{"formula": "Mg6STe3Se2", "sg": "C2/m", "xc": "RS-DDH", "calculated band gap [eV]": 1.81}
{"formula": "CoPt8", "sg": "I4/mmm", "case": "(110)-oriented surface, slab thickness = 11.7 Å", "xc": "HSE06", "density of states within about 0.2 eV of the Fermi level [states/eV per atom]": 0.569, "spin polarisation near the Fermi level [%]": -8.96, "largest spin moment on one atom [μB]": 2.544}
{"formula": "ZrPd2Cu", "sg": "Pmmn", "case": "Ti_Zr defect, 1-in-8 replacement", "xc": "GGA-PBEsol", "density of states within about 0.4 eV of the Fermi level [states/eV per atom]": 0.446}
{"formula": "ordered Cd0.6Hg0.2Zn0.2S", "sg": "R3m", "xc": "r²SCAN+D3(BJ)-ATM", "formation energy [eV per atom]": -0.75}
{"formula": "CSiO4", "sg": "P21", "case": "Al_C defect, 1-in-4 replacement", "xc": "r²SCAN", "net spin moment of the cell [μB]": 1, "largest spin moment on one atom [μB]": 0.211}
{"formula": "LiBa4Ta3O12", "sg": "Im-3m", "case": "V_O^0 defect (5-fold site), simulation box of 40 atoms", "xc": "HSE06", "remark": "doubtful", "net spin moment of the cell [μB]": 2}
{"formula": "ZrGeO4 (zirconium germanate)", "sg": "I41/a", "case": "(101)-oriented surface, slab thickness = 4.4 Å", "xc": "LDA", "remark": "doubtful: it includes the strain energy of another functional's geometry", "surface energy [J/m²]": 1.58}
{"formula": "InAu3Sn", "sg": "Pmmn", "case": "(100) surface, 5.5 Å film", "xc": "GGA-PBEsol", "remark": "doubtful", "density of states within about 0.2 eV of the Fermi level [states/eV per atom]": 0.450}
{"formula": "RhNiCu2", "sg": "C2/m", "case": "(010)-oriented surface, slab thickness = 3.8 Å", "xc": "BLYP", "net magnetic moment [μB per atom]": 0.29}
{"formula": "CaScAu4Al2", "sg": "R-3m", "case": "Si_Al defect, 1-in-8 replacement", "xc": "HSE06", "remark": "doubtful: it includes the strain energy of another functional's geometry", "substitution energy [eV]": 0.93}
{"formula": "ScZrRuGa", "sg": "P4mm", "xc": "GGA-PBEsol", "bulk modulus [GPa]": 130}
{"formula": "M-type yttrium tantalate", "case": "C_O defect (3-fold site), 6.25% C doping", "xc": "r²SCAN", "net spin moment of the cell [μB]": 2, "largest spin moment on one atom [μB]": 1.052}
{"formula": "TaW3N4", "sg": "P-6m2", "case": "O_N defect (next to 3 Ta and 3 W), 1-in-16 replacement", "xc": "HSEsol", "remark": "doubtful: the cells may differ in a second way, such as a distortion that only some of them made, so their differences needn't come from the stated change", "density of states within about 0.4 eV of the Fermi level [states/eV per atom]": 0.262}
{"formula": "Ba3Sr2Pt", "sg": "Immm", "case": "(100) surface, 8.8 Å film", "xc": "GGA-PBEsol", "work function [eV]": 2.51}
{"formula": "MnFe8", "sg": "I4/mmm", "case": "(110)-oriented surface, slab thickness = 5.9 Å", "xc": "GGA-PBEsol", "density of states within about 0.2 eV of the Fermi level [states/eV per atom]": 1.413, "spin polarisation near the Fermi level [%]": 6.50, "largest spin moment on one atom [μB]": 2.447}
{"formula": "linzhiite (iron disilicide)", "case": "Al_Si defect, 1-in-36 replacement", "xc": "r²SCAN+rVV10+SOC", "substitution energy [eV]": -0.32}